Simulation summary

According to rev-vdW-DF2, H adatom adjacent to a vacant W site in suspended monolayer 2H-WSe2 has a preferred charge state when the Fermi level lies at the middle of the band gap of 0.00 e.
According to HSE06 + one-dimensional multiphonon theory, interstitial Ta in diamond cubic Si in Fd-3m (net spin 2 μB at charge +1 and 1 μB at charge 0) (remark: the spin is unsure; from an extrapolated curve; other routes probably dominate; such values missed their lab check badly, and real capture can be far faster) has a direct non-radiative multiphonon capture cross-section for electrons at 300 K, defect initially in charge state +1 of 2.8e-19 cm², a direct non-radiative multiphonon capture cross-section for electrons at 150 K, defect initially in charge state +1 of 8.6e-21 cm², a direct non-radiative multiphonon capture cross-section for electrons at 450 K, defect initially in charge state +1 of 3.5e-18 cm², a direct multiphonon rate coefficient for electron capture at T = 300 K into the defect with initial charge q = +1 of 5.8e-12 cm³/s, an Ea of the electron capture cross section around 300 K, defect initially in charge state +1 of 0.16 eV and a hole trapping cross-section at 300 K, direct multiphonon mechanism, trap charge 0 before capture of 2.7e-24 cm².
According to DFT (PBEsol), the H_O defect in indium gallium zinc oxide (ZnInGaO4) in R3m (ordered model, (1 Ga + 3 Zn)-coordinated O site, charge +1) has an on-site force constant of H along the softest direction of 2.1 eV/Å², a H self-force constant in the principal direction of intermediate stiffness of 2.9 eV/Å² and an on-site spring constant k_max of hydrogen in the direction of greatest stiffness of 3.1 eV/Å².
At the rev-vdW-DF2 level, the reaction acac* + H2O* → Hacac* + OH* on Mo(111) (Hacac: acetylacetone (enol), acac: acetylacetonate) shows a stretched O-H bond length in the TS geometry (bond breaking) of 1.30 Å, an O–H distance in the transition state, forming bond of 1.15 Å, a TS imaginary mode frequency with a frozen slab (absolute value) of 406 cm⁻¹, a net Bader charge of the adsorbate at the transition state of -1.54 e and a zero-point energy correction to the forward activation energy of -0.07 eV.